Computed values

1. YZr4N6 (Cmcm), dilute Ir solute: DFT-r2SCAN E_sol(Ir) 2.76 eV, solution energy of Ir referenced to its chemical potential at saturation 2.83 eV, change in crystal volume on incorporating a single iridium impurity -5.8 Å3
2. α-Zr₅Si₄, isolated Ir solute atom: DFT-r2SCAN E_sol(Ir) -0.25 eV, solution energy of Ir referenced to its chemical potential at saturation 1.39 eV, change in crystal volume on incorporating a single iridium impurity 2.8 Å3